Calculated properties

Within r2SCAN+rVV10, the band of the antisymmetric N-H stretch of weakly hydrogen-bonded NH2 bonded to Si (one mode per cell) at the reacting site after the step N-H* + SiMe2(NMe2)2 → N-SiMe(NMe2)2* + CH4 on β-Si3N4(0001) functionalized with NH2 at 6.0/nm² and NH at 6.0/nm² (slab model with a cell area of 1.5 nm²) (remark: such values missed their lab check in r2SCAN+rVV10; the product may have lower forms; rough for a hydrogen-bonded group) is found to have an anharmonic wavenumber (Morse estimate) of 3422 cm-1. The band of the O-H stretch of hydrogen-bonded OH bonded to Si (the lower in wavenumber of 2 such; 7 modes per cell) on α-quartz SiO2(0001) with 9.7 geminal silanols per nm² (slab model with a cell area of 1.4 nm²) was studied in r2SCAN+rVV10 (remark: such values missed their lab check in r2SCAN+rVV10; rough for a hydrogen-bonded group), where its anharmonic wavenumber (Morse estimate) equals 3154 cm-1.